| Formula | System | Theory | Remark | Result |
|---|---|---|---|---|
| α-cristobalite SiO2(101) slab bearing 4.9 single silanols (≡Si-OH) per square nanometer of surface | band of the Si-O stretch of OH bonded to Si (the higher in wavenumber of 2 such; one mode per cell) at the reacting site after the step O-SiMe3* + SiH(NMe2)3 → O-SiH(NMe2)2* + SiMe3(NMe2) (earlier: SiMe3(NMe2) binds at O-H and loses NMe2 as HNMe2), simulation cell of 1.6 nm² | r2SCAN+rVV10 | such values missed their lab check in r2SCAN+rVV10; the product may have lower forms | harmonic wavenumber 974 cm-1; harmonic wavenumber with D in place of H 970 cm-1 |
| β-phase Si3N4 (0001) surface with areal densities of 6.0 NH2/nm² and 6.0 NH/nm² | band of the rock of NH2 bonded to Si (the 3rd highest in wavenumber of 3 such; one mode per cell) at the reacting site after the step N-HfCl(NH2)2* + NH3 → N-Hf(NH2)3* + HCl (earlier: HfCl4 binds at N-H and loses Cl as HCl, then NH3 replaces the grafted group's Cl with NH2, releasing HCl (twice)), simulation cell of 1.5 nm² | rev-vdW-DF2 | such values missed their lab check in r2SCAN+rVV10; the product may have lower forms; less sure, as it couples to atoms that were held | harmonic wavenumber 859 cm-1 |
| H-passivated Si(100)-2×1 surface made up of H–Si–Si–H dimers | band of the skeletal bend at C bonded to two C and O (mixed with the rock of CH3 bonded to C; antisymmetric Ir-O stretch of O bonded to C and Ir; the 2nd highest in wavenumber of 4 such; 6 modes per cell) at the reacting site after the step Si-H* + Ir(acac)3 → Si-Ir(acac)2* + Hacac, simulation cell of 1.2 nm² | rev-vdW-DF2 | the product may have lower forms | harmonic wavenumber (intensity-weighted mean) 656 cm-1 |
| amorphous InGaZnO4 with 6.9 OH per nm² | gain peak (mostly the O-H stretch of hydrogen-bonded OH bonded to Ga and In; the higher in wavenumber of 2 such) in the infrared difference spectrum (after less before, reacting groups only, field normal to the surface, 20 cm-1 line width) of the step O-H* + MoO2Cl2 → O-MoO2Cl* + HCl, 1.2 nm² cell | r2SCAN+rVV10 | such values missed their lab check in r2SCAN+rVV10; one small patch, and a learned potential made the glass; the product may have lower forms | harmonic wavenumber 3409 cm-1 |
| hydroxylated m-HfO2(001) with 7.6 bridging OH/nm² | band of the antisymmetric Hf-O stretch of O bonded to two Hf and Mo (mixed with the Hf-O stretch of O bonded to two Hf and Mo; antisymmetric Mo-O stretch of O bonded to two Hf and Mo; the lower in wavenumber of 2 such; one mode per cell) at the reacting site after the step O-H* + O-MoO2Cl* → (O)2MoO2* + HCl (earlier: MoO2Cl2 binds at O-H and loses Cl as HCl), simulation cell of 1.1 nm² | rev-vdW-DF2 | such values missed their lab check in r2SCAN+rVV10; the product may have lower forms; less sure, as it couples to atoms that were held | harmonic wavenumber 548 cm-1 |